Calculated properties

1. triclinic Nb4Ta4Mn4MgO24 (P1): r2SCAN+U shifted to the HSE06 gap refractive index at long wavelengths 2.26, electronic permittivity 5.09, refractive index at 589 nm 2.39, birefringence at long wavelengths 0.160, birefringence at 589 nm 0.244, onset of direct absorption at 1 per μm 1.71 eV
2. monoclinic Y3LaN4 (P2/c): r2SCAN shifted to the HSE06 gap refractive index at long wavelengths 2.98, electronic permittivity 8.87, refractive index at 589 nm 2.84, birefringence at long wavelengths 0.035, birefringence at 589 nm 0.061, onset of direct absorption at 1 per μm 1.14 eV
3. tetragonal HgTl2SiSe4 (I-42m): r2SCAN+rVV10 shifted to the HSE06 gap refractive index at long wavelengths 2.97, electronic permittivity 8.82, refractive index at 589 nm 3.69, birefringence at long wavelengths 0.158, birefringence at 589 nm 0.109, onset of direct absorption at 1 per μm 1.96 eV
4. TiS2 (I4/m): r2SCAN shifted to the HSE06 gap refractive index at long wavelengths 3.46, electronic permittivity 12.0, refractive index at 589 nm 4.46, birefringence at long wavelengths 0.601, birefringence at 589 nm 0.429, onset of direct absorption at 1 per μm 1.14 eV [experiment: TiS2 (P-3m1): refractive index = 3.79 (at 589 nm, only one index listed), electronic permittivity = 13.7 (in the basal plane, infrared reflectivity)]
5. monoclinic PuNaI4 (C2/m): r2SCAN+rVV10 shifted to the HSE06 gap refractive index at long wavelengths 1.93, electronic permittivity 3.72, refractive index at 589 nm 1.98, birefringence at long wavelengths 0.068, birefringence at 589 nm 0.079, Abbe number 22
6. hexagonal MoCs6P4 (P6_3mc): r2SCAN+rVV10 shifted to the HSE06 gap refractive index at long wavelengths 2.52, electronic permittivity 6.37, refractive index at 589 nm 3.04, birefringence at long wavelengths 0.038, birefringence at 589 nm 0.182, onset of direct absorption at 1 per μm 1.55 eV
7. triclinic BaBi6O20P4 (P-1): r2SCAN shifted to the HSE06 gap with spin–orbit coupling refractive index at long wavelengths 2.05, electronic permittivity 4.20, refractive index at 589 nm 2.11, birefringence at long wavelengths 0.058, birefringence at 589 nm 0.066, Abbe number 25
8. tetragonal InGeSbO6 (P4_2nm): r2SCAN shifted to the HSE06 gap refractive index at long wavelengths 1.96, electronic permittivity 3.83, refractive index at 589 nm 2.00, birefringence at long wavelengths 0.074, birefringence at 589 nm 0.068, onset of direct absorption at 1 per μm 3.44 eV
9. triclinic PuRb5O4 (P-1): r2SCAN+rVV10 shifted to the HSE06 gap refractive index at long wavelengths 2.73, electronic permittivity 7.47, refractive index at 589 nm 1.10, birefringence at long wavelengths 0.655, birefringence at 589 nm 0.499, onset of direct absorption at 1 per μm 0.52 eV
10. tetragonal Fe8Co3ZnO16 (P-4m2): r2SCAN+U shifted to the HSE06 gap refractive index at long wavelengths 2.21, electronic permittivity 4.87, refractive index at 589 nm 2.33, birefringence at long wavelengths 0.000, birefringence at 589 nm 0.000, onset of direct absorption at 1 per μm 2.87 eV
11. triclinic CuSbO3F (P-1): r2SCAN shifted to the HSE06 gap refractive index at long wavelengths 1.98, electronic permittivity 3.92, refractive index at 589 nm 2.06, birefringence at long wavelengths 0.263, birefringence at 589 nm 0.333, Abbe number 13
12. In2HfI2Br4 (C2/m): r2SCAN+rVV10 shifted to the HSE06 gap refractive index at long wavelengths 2.29, electronic permittivity 5.24, refractive index at 589 nm 2.44, birefringence at long wavelengths 0.027, birefringence at 589 nm 0.031, Abbe number 10
13. Sr2P2Se6 (R-3): r2SCAN+rVV10 shifted to the HSE06 gap refractive index at long wavelengths 2.44, electronic permittivity 5.93, refractive index at 589 nm 2.60, birefringence at long wavelengths 0.317, birefringence at 589 nm 0.381, Abbe number 11
14. monoclinic C9H11NO3S (P2_1/m): r2SCAN+rVV10 shifted to the HSE06 gap refractive index at long wavelengths 1.75, electronic permittivity 3.06, refractive index at 589 nm 1.80, birefringence at long wavelengths 0.346, birefringence at 589 nm 0.410, Abbe number 18
15. tetragonal MoLu2O6 (I4_1/acd): r2SCAN shifted to the HSE06 gap refractive index at long wavelengths 2.18, electronic permittivity 4.74, refractive index at 589 nm 2.24, birefringence at long wavelengths 0.092, birefringence at 589 nm 0.104, Abbe number 24
16. triclinic tartaric acid (P-1): r2SCAN+rVV10 shifted to the HSE06 gap refractive index at long wavelengths 1.61, electronic permittivity 2.60, refractive index at 589 nm 1.63, birefringence at long wavelengths 0.121, birefringence at 589 nm 0.125, Abbe number 64
17. orthorhombic Ba2RbCl5 (Immm): r2SCAN+rVV10 shifted to the HSE06 gap refractive index at long wavelengths 1.66, electronic permittivity 2.75, refractive index at 589 nm 1.68, birefringence at long wavelengths 0.023, birefringence at 589 nm 0.025, Abbe number 45
18. rhombohedral PtK4As2 (R-3m): r2SCAN+rVV10 shifted to the HSE06 gap refractive index at long wavelengths 2.68, electronic permittivity 7.20, birefringence at long wavelengths 1.138, birefringence at 589 nm 0.874, onset of direct absorption at 1 per μm 0.95 eV, calculated onset above band gap 0.15 eV
19. tetragonal zinc tin arsenide (P-4m2): r2SCAN+rVV10 shifted to the HSE06 gap refractive index at long wavelengths 3.61, electronic permittivity 13.0, refractive index at 589 nm 4.23, birefringence at long wavelengths 0.012, birefringence at 589 nm 0.250, onset of direct absorption at 1 per μm 0.58 eV [experiment: ZnSnAs2 (I-42d): electronic permittivity = 13 (in the basal plane)]
20. rhombohedral Na2PbC2O6 (R-3): r2SCAN shifted to the HSE06 gap with spin–orbit coupling refractive index at long wavelengths 1.75, electronic permittivity 3.08, refractive index at 589 nm 1.79, birefringence at long wavelengths 0.142, birefringence at 589 nm 0.160, Abbe number 26
21. trigonal AlTbTeO6 (P312): r2SCAN shifted to the HSE06 gap refractive index at long wavelengths 1.83, electronic permittivity 3.35, refractive index at 589 nm 1.85, birefringence at long wavelengths 0.030, birefringence at 589 nm 0.032, Abbe number 53
22. tetragonal CaBaF4 (P4/mmm): r2SCAN shifted to the HSE06 gap refractive index at long wavelengths 1.49, electronic permittivity 2.23, refractive index at 589 nm 1.50, birefringence at long wavelengths 0.006, birefringence at 589 nm 0.006, Abbe number 95
23. monoclinic RaCrAs2O8 (C2/m): r2SCAN+U shifted to the HSE06 gap refractive index at long wavelengths 1.93, electronic permittivity 3.72, refractive index at 589 nm 2.03, birefringence at long wavelengths 0.182, birefringence at 589 nm 0.323, onset of direct absorption at 1 per μm 2.46 eV
24. trigonal K3TlSe2O6 (P-3): r2SCAN shifted to the HSE06 gap refractive index at long wavelengths 1.79, electronic permittivity 3.22, refractive index at 589 nm 1.84, birefringence at long wavelengths 0.109, birefringence at 589 nm 0.123, Abbe number 25